formula; space group; case; theory; remark; result
SiGa; F-43m, No. 216; -; LDA+SOC; -; "average DOS within approximately ±0.2 eV of the Fermi level 0.562 states/eV per atom; average vF 7.825 10⁵ m/s"
ordered ZnTe0.75Se0.25; Pm-3m, No. 221; -; SevenNet-l3i5 (machine-learned potential); -; compression modulus 57 GPa
BiFeO3; Pm-3m; -; GGA-PBE; doubtful: it includes the strain energy of another functional's geometry; energy difference ΔE with respect to the C2/m phase 95.81 meV atom⁻¹
GaS (gallium sulfide); -; atomically thin sheet, lattice fixed to that of GaSe; GLLB-SC; -; theoretical electronic band gap 2.38 eV
ZrMoN2 (zirconium molybdenum nitride); P-6, No. 174; -; GGA-PBEsol; -; mean atomic volume 11.4 Å3/atom
BaSrTi2O6; R3m; -0.75% biaxial strain in the (0001) plane; PET-OMAD-S (machine-learned potential); -; mean atomic volume 12.1 Å3/atom
β-H2CdO2; -; -1% [0001] uniaxial strain; r2SCAN+D3(BJ)-ATM; -; "total energy per atom referenced to zero strain 0.156 meV atom⁻¹; σ (uniaxial, tension positive) -0.521 GPa"
Gd2VC4; Ibam; -; PBE+U; -; "cell length a 7.898 Å; unit cell dimension b 9.633 Å; c-axis length 5.174 Å"
Sr2FeNbO6 (strontium iron niobium oxide); P4/mmm, No. 123; -; GGA-PBE; -; net magnetization 0.38 μ_B/atom
PbZnO2; P4/nmm; +3% biaxial strain in the (001) plane, other dimensions held; GGA-PBEsol; doubtful: the gap is so narrow that the bands may be inverted; electron effective mass 0.24 m_0
hexagonal Mg2Ni; P6222; +1.5% biaxial strain in the (10-10) plane; EAM (force field); -; "total energy per atom referenced to zero strain 1.976 meV atom⁻¹; average in-plane stress (tensile positive) 1.072 GPa"
Na2BiAsSnS6; P3, No. 143; -; r²SCAN; -; formation enthalpy -0.66 eV atom⁻¹
KYHf2O6 (potassium yttrium hafnium oxide); P4/mmm, No. 123; -; r²SCAN; -; electron effective mass 0.53 m_0
Ru2NiSi6; Immm; -; r²SCAN; doubtful: it includes the strain energy of another functional's geometry; formation enthalpy -0.36 eV atom⁻¹
intermetallic TaNbMo3; R3m, No. 160; +3.6% [1-100] uniaxial strain; GGA-PBE; -; "average DOS within approximately ±0.2 eV of the Fermi level 0.552 states/eV per atom; total energy per atom referenced to zero strain 13.47 meV atom⁻¹; σ (uniaxial, tension positive) 7.053 GPa"
ordered ScTaAl1.5Ga0.5Si2; C2, No. 5; (001) plane strained biaxially by -3%; PET-OMat-S (machine-learned potential); -; mean atomic volume 15.8 Å3/atom